Simulation summary

Within r²SCAN, a silicon dopant on a nitrogen site (SiN) (site 7 of 8) in YSc5In2N8 [R3m] (substituted fraction x = 1/24) is found to have a net spin moment of the cell of 1 μB and a largest spin moment on one atom of 0.180 μB.
Within GGA-PBEsol, the (100) surface of HfVO4 [P-421m] (7.0 Å film) is found to have a work function of 4.76 eV.
Within GGA-PBE, Zn3Tl3Al2GaO12 [Cm] is found to have an energy of mixing from ZnTlGaO4 and ZnTlAlO4 in the R3m structure of -1.895 meV/atom.
Sn substituting for Bi (site 2 of 3) in a sheet of Bi3SbS6 (1 in 6) was studied in GGA-PBEsol (remark: doubtful), where its work function equals 5.48 eV.
Within PW91, the RbAgHfTe3(010) surface [P21/m] (t_film = 12.5 Å) is found to have an electron affinity of 3.72 eV.
A neutral Sn vacancy (site 2 of 2) in Sn3GeO8 [Immm] (24-atom cell) was studied in GGA-PBEsol, where its mean outward shift of the defect site's first shell of neighbours equals 0.078 Å and its largest shift of a host atom equals 0.172 Å.
Within PET-OMat-S (machine-learned potential), PdNiGeSi [Pmn21] is found to have a bulk modulus of 136 GPa.
Within GGA-PBEsol, the L1₁-ordered PtCu(10-10) surface (t_film = 6.3 Å) (remark: doubtful: it includes the strain energy of another functional's geometry) is found to have a surface energy of 2.14 J/m².
As measured, CrSi2 (P6222) has a band gap of 0.3 eV (approximate). C40 CrSi2 [P6222] was studied in mBJ, where its calculated widest gap near the Fermi level equals 0.542 eV and its calculated gap between filled and empty levels equals 0.542 eV.
Within GGA-PBE, the MoP(11-20) surface [P-6m2] (t_film = 11.2 Å) is found to have a density of states within about 0.2 eV of the Fermi level of 0.723 states/eV per atom.
the B3NP2(100) surface [Imm2] (t_film = 4.5 Å) was studied in SCAN, where its work function equals 5.84 eV.
The (11-20) surface of PbCdSeTe [R3m] (8.7 Å film) was studied in LAK (remark: doubtful: it includes the strain energy of another functional's geometry), where its surface energy equals 0.13 J/m².
Within MACE-MPA-0 (machine-learned potential), the AlN(10-10) surface (t_film = 13.6 Å) is found to have a surface energy of 2.01 J/m².
Within PBE+D3(BJ), a sheet of SnCuO2 [P4mm] (layer number N = 1) (remark: doubtful) is found to have a work function of 5.16 eV.
Within vdW-DF-cx, LaPd2AsP [I4mm] is found to have a volume of 18.3 Å³ per atom.
W6Mo [P-1] was studied in GGA-PBEsol, where its volume equals 15.6 Å³ per atom.
Within GGA-PBEsol, TiFeSb [F-43m] is found to have a volume of 16.9 Å³ per atom.
the InGaSb2(11-20) surface [P3m1] (t_film = 8.9 Å) was studied in HSEsol, where its ionization potential equals 5.19 eV.
Within GGA-PBE, the Sc3Ga2N5(110) surface [I4/mmm] (t_film = 8.8 Å) (remark: doubtful: it includes the strain energy of another functional's geometry) is found to have a surface energy of 0.98 J/m².
A neutral yttrium vacancy defect (VY) (next to 3 Mg and 9 Y) in MgY [P-6m2] (Mg-rich environment, 24 atoms per supercell) was studied in PBE+D3(BJ)-ATM+SOC (remark: doubtful: it includes the strain energy of another functional's geometry), where its formation energy equals 1.43 eV.
TiCrC2 [R-3m] was studied in WC, where its density of states within about 0.4 eV of the Fermi level equals 0.606 states/eV per atom.
the CoAl3(110) surface [P4/mmm] (t_film = 5.8 Å) was studied in LDA (remark: doubtful: it includes the strain energy of another functional's geometry), where its surface energy equals 1.85 J/m².
Within GGA-PBE, the Hf5C2N3(100) surface [R-3m] (t_film = 5.6 Å) is found to have a surface energy of 3.36 J/m².
Within LDA, a scandium dopant on a zirconium site (ScZr) in BaZrAg2Sb4 [P4mm] (substituted fraction x = 1/4) (remark: doubtful) is found to have a density of states within about 0.4 eV of the Fermi level of 0.396 states/eV per atom.